Simulation summary

[HSE06+D3] HP1-silicon disulfide, -2.4% uniaxial strain along [001]: calculated E_g = 4.3 eV
[HSE06] Cu9Se8 (Fm-3m): calculated E_g = 0.0 eV
[SCAN] palladium sulfide (PdS) (P63/mmc): calculated E_g = 0.0 eV [lab value: PdS (P42/m): band gap = 1.6 eV (approximate, n-type)]
[r2SCAN] Mg4Hg3CdS2Se6 (Cm): calculated E_g = 0.7 eV
[HSE06] CuCo2Ca2 (Immm), spins parallel: calculated E_g = 0.0 eV
[PBEsol] PtBa4 (Pm-3m), +0.75% biaxial strain in the (001) plane: calculated E_g = 0.0 eV
[r2SCAN] Rh2SrS6 (P-31m): calculated E_g = 0.0 eV
[PBEsol] TaHf2VSi4 (Pmmm), at 3 GPa: calculated E_g = 0.0 eV
[HSE06+D3] Hf2SnS4Se2 (P3m1), at 2 GPa: calculated E_g = 1.2 eV
[HSE06] Hg3ZnS4 (R3m): calculated E_g = 0.8 eV
[PBEsol+SOC] Zn4RuPt5 (P4/mmm): calculated E_g = 0.0 eV
[LDA+SOC] Pt3Co (Pm-3m), +0.5% uniaxial strain along [001]: calculated E_g = 0.0 eV
[HSE06] AuSi2 (Pbca): calculated E_g = 0.0 eV
[HSE06+D3(BJ)] CuYP2Se6 (P-31c): calculated E_g = 1.8 eV
[r2SCAN] PtRu (Pm-3m), on the lattice of RuAl: calculated E_g = 0.0 eV
[LDA] Ru3V5 (P4/mmm), +1.5% biaxial strain in the (001) plane: calculated E_g = 0.0 eV
[r2SCAN] Al4Mn3 (Immm): calculated E_g = 0.0 eV
[PBEsol] cubic perovskite VBaO3, +3% uniaxial strain along [111]: calculated E_g = 0.0 eV
[PBEsol] Sn3Sr4O10 (I4/mmm), +1.6% biaxial strain in the (100) plane: calculated E_g = 1.6 eV
[HSE06] Sr2C3 (Pnnm): calculated E_g = 2.0 eV
[HSEsol] Y3MgLi2S6 (C2/m), +2.25% shear strain between [001] and [010]: calculated E_g = 0.0 eV
[TM] SnBrI (Pnma), +0.5% biaxial strain in the (001) plane: calculated E_g = 2.4 eV
[PBEsol] PdRh2La2Ge3 (Amm2), on the lattice of La2Rh2PdSi3: calculated E_g = 0.0 eV
[HSE06] Co4Y2SiGe (Amm2), spins alternating (100) planes: calculated E_g = 0.0 eV